Simulation summary

| Crystal | Case | Method | Remark | Result |
|---|---|---|---|---|
| (101) face of α-cristobalite (SiO2) bearing 4.9 single silanols (≡Si–OH) per square nanometre | reaction Zn-O-H* + GaMe3 → Zn-O-GaMe2* + CH4 (next cycle's ligand exchange; following O-H* + ZnMe2 → O-ZnMe* + CH4 and then O-ZnMe* + H2O → O-Zn(OH)* + CH4; the grafted Zn is bonded to one O and one OH of the surface), computational cell spanning 1.63 nm^2 | HSE06-D3(BJ)//r2SCAN+rVV10 with a ωB97M-V cluster correction | not checked against measurements | adsorption energy before reaction (negative if bound) -1.14 eV; reaction energy (from the separated reactants to the separated products) -1.24 eV; reaction energy (from the separated reactants to the adsorbed products, before desorption) -1.33 eV; desorption energy of the gaseous product 0.10 eV |
| dimerized Si(100)-(2×1) with one terminal Si-Cl bond per dimer atom | etch step (*Si)2(*SiCl)Si• + Cl2(g) → (*Si)2(*SiCl)SiCl + Cl(g) (the dangling bond taking Cl from Cl2), lateral cell size: 1.18 nm² | HSE06-D3(BJ)//r2SCAN+rVV10 | not checked against measurements; without the halogen atom's spin-orbit coupling | adsorption energy before reaction (negative if bound) -0.33 eV; reaction energy (from the separated reactants to the separated products) -1.59 eV |
| hydroxylated anatase TiO2(001) (4.7 terminal OH nm⁻²) | reaction O-H* + TiI4 → O-TiI3* + HI (first ligand exchange), 1.28 nm² simulation cell | HSE06-D3(BJ)//r2SCAN+rVV10 | not checked against measurements; other bonds change too | adsorption energy before reaction (negative if bound) -1.58 eV |
| bare InAs(111)B surface in its (2×2) phase | reaction Si2H6(g) → SiH3* + SiH3* (dissociative adsorption) at two atoms of one trimer (bare As and bare As), 1.92 nm² simulation cell | r2SCAN+rVV10 | not checked against measurements | adsorption energy before reaction (negative if bound) -0.40 eV; reaction energy (from the separated reactants to the product) -0.56 eV |
| 2×1-reconstructed Ge(001), otherwise H-terminated | reaction AsH2C(CH3)3(g) → AsHC(CH3)3* + H* (dissociative adsorption; AsHC(CH3)3 goes to the Ge atom and H to the Sn atom) at the two atoms of one dimer (bare Ge and bare Sn), 2.56 nm² simulation cell | HSE06-D3(BJ)//r2SCAN+rVV10 with a ωB97M-V cluster correction | not checked against measurements | adsorption energy before reaction (negative if bound) -1.40 eV; reaction energy (from the separated reactants to the product) -1.79 eV |
| hydroxylated hexagonal La2O3(0001) surface with 10.0 OH/nm² | reaction O-H* + ZrCl4 → O-ZrCl3* + HCl (first ligand exchange), 1.20 nm² simulation cell | RPBE//r2SCAN+rVV10 | not checked against measurements; a more strongly bound state lies off this path; other bonds change too | adsorption energy before reaction (negative if bound) -1.79 eV |
| fully F-passivated 4H-SiC(0001) surface, with one F bonded to every outermost Si atom | etch step (*C)3SiF + F(g) → (*C)2SiF2 + *C• (F• breaking the Si-C back bond, from the Si side), in-plane supercell area: 0.98 nm2 | RPBE//r2SCAN+rVV10 | not checked against measurements; on the hexagonally stacked one of this polytype's two terraces | adsorption energy before reaction (negative if bound) 0.00 eV; reaction energy (from the separated reactants to the product) -0.78 eV |
| (0001)-oriented beta-Si3N4 with surface concentrations of 6.0 NH2/nm2 and 6.0 NH/nm2 | reaction N-H* + TiF4 → N-TiF3* + HF (first ligand exchange), computational cell spanning 1.50 nm^2 | HSE06-D3(BJ)//r2SCAN+rVV10 | not checked against measurements | adsorption energy before reaction (negative if bound) -1.23 eV; reaction energy (from the separated reactants to the separated products) 0.22 eV; reaction energy (from the separated reactants to the separated products, at the best site found) 0.13 eV; reaction energy (from the separated reactants to the adsorbed products, before desorption) 0.09 eV; desorption energy of the gaseous product 0.14 eV |
| Ge(111), with one H on each top Ge atom | etch step F2(g) → F (on a further Ge) + F (on a further Ge), with the surface's Ge-H parted, and Ge-H and H-F formed (the first reaction of F2 near the Ge-Ge back bond of (*Ge)GeF3; once the site has reacted with 2 HF), 1.25 nm² cell | r2SCAN+rVV10 | not checked against measurements | adsorption energy before reaction (negative if bound) -0.10 eV; reaction energy (from the separated reactants to the product) -4.92 eV |
| InN (11-20) surface, otherwise clean | reaction H2(g) + C2H5* → H* + C2H6(g) (exchange with a surface group; the molecule's H atom bonds to the surface group's C atom, and the rest of the molecule stays on the surface) at a surface In atom, H bonded to a neighbouring N, A = 1.40 nm² per cell | ωB97M-V//r2SCAN+rVV10 | not checked against measurements | adsorption energy before reaction (negative if bound) -0.18 eV; reaction energy (from the separated reactants to the separated products) -0.19 eV; reaction energy (from the separated reactants to the adsorbed products, before desorption) -0.64 eV; desorption energy of the gaseous product 0.45 eV |
| fluorinated α-Al2O3(0001), θ(F) = 15.3 nm⁻² | ligand transfer F* + Al(C2H5)3 → C2H5* + AlF(C2H5)2, which hands C2H5 to a top Al atom (originally bonded to 3 O and 3 F), in-plane supercell area: 1.37 nm2 | r2SCAN+rVV10 | not checked against measurements | adsorption energy before reaction (negative if bound) -0.56 eV; reaction energy (from the separated reactants to the separated products, in the surface's lowest form found) 1.01 eV |
| amorphous Si2N2O surface with 1.7 NH2/nm², 3.4 OH/nm² and 3.4 NH/nm² | etch step (*N)(*O)2Si(OH) + H2O(g) → (*N)(*O)Si(OH)2 + *OH (H2O breaking the Si-O back bond, with a neighbouring group of the surface as the proton's relay), Si site with initial Si-O bond lengths of 1.62, 1.63 and 1.63 Å and Si-N of 1.71 Å, cleavage of the 1.63 Å bond, 1.18 nm² surface cell | RPBE//r2SCAN+rVV10 | not checked against measurements; one patch of a glass that a learned potential made; one site of one small amorphous model; the surface is metastable, as it has a lower form | adsorption energy before reaction (negative if bound) -0.56 eV; reaction energy (from the separated reactants to the product, at the best site found) 0.24 eV |